At the LAK on r2SCAN geometries level, S-substituted AlP (F-43m, P-site dopant fraction 6.25%, dopant concentration 1.5×10²¹ cm⁻³) (periodically repeated neutral dopants, lattice constants fixed at the undoped r2SCAN values, no SOC) (remark: not checked against measurements) shows a shift on doping of the lowest level into which the conduction band edge splits of -0.195 eV, a spectral weight of the lowest level into which the conduction band edge splits of 32 %, a shift on doping of the second-lowest level into which the conduction band edge splits of 0.003 eV and a spectral weight of the second-lowest level into which the conduction band edge splits of 67 %. According to r2SCAN, InP (space group F-43m) doped with 6.1×10²⁰ cm⁻³ Pb occupying 3.12% of the In sublattice (periodic impurity array (q = 0), undoped r2SCAN+rVV10 latt. params., w/o SOC) (remark: not checked against measurements; its carriers are neither clearly free nor bound; the conduction band edge is ill-defined) has a shift on doping of the lowest level into which the conduction band edge splits (majority spin) of -0.467 eV, a spectral weight of the lowest level into which the conduction band edge splits (majority spin) of 39 %, a shift on doping of the second-lowest level into which the conduction band edge splits (majority spin) of 0.157 eV and a spectral weight of the second-lowest level into which the conduction band edge splits (majority spin) of 59 %. According to LAK on r2SCAN geometries, AlP (space group F-43m) doped with 7.6×10²⁰ cm⁻³ Se occupying 3.12% of the P sublattice (periodically repeated neutral dopants, lattice constants fixed at the undoped r2SCAN values, no SOC) (remark: not checked against measurements) has a shift on doping of the lowest level into which the conduction band edge splits of -0.151 eV, a spectral weight of the lowest level into which the conduction band edge splits of 33 %, a shift on doping of the second-lowest level into which the conduction band edge splits of 0.007 eV and a spectral weight of the second-lowest level into which the conduction band edge splits of 67 %. According to TASK on r2SCAN geometries, Ge (Fd-3m) substitutionally doped with 1.4×10²¹ cm⁻³ Se (3.12 at.%) (neutral dopants arranged periodically, fixed undoped r2SCAN cell, without spin-orbit interaction, E<sub>c</sub> evaluated at L) (remark: not checked against measurements; its carriers are neither clearly free nor bound; the conduction band edge is ill-defined) has a shift on doping of the lowest level into which the conduction band edge splits of -0.839 eV, a spectral weight of the lowest level into which the conduction band edge splits of 21 %, a shift on doping of the second-lowest level into which the conduction band edge splits of -0.061 eV and a spectral weight of the second-lowest level into which the conduction band edge splits of 74 %.